Calculated properties

reaction Al(N(CH3)2)I* → AlI* + N(CH3)2* on Al/Cu-terminated θ-CuAl2(101) by harmonic transition-state theory on r²SCAN+rVV10//rev-vdW-DF2 (remark: the same calculation in rev-vdW-DF2 missed its lab check on barriers) => log10 of the forward rate constant in s⁻¹ (200 °C) 4.6, log10 of the forward rate constant in s⁻¹ (300 °C) 6.2, log10 of the forward rate constant in s⁻¹ (400 °C) 7.2, log10 of the backward rate constant in s⁻¹ (300 °C, per site at unit coverages) 6.6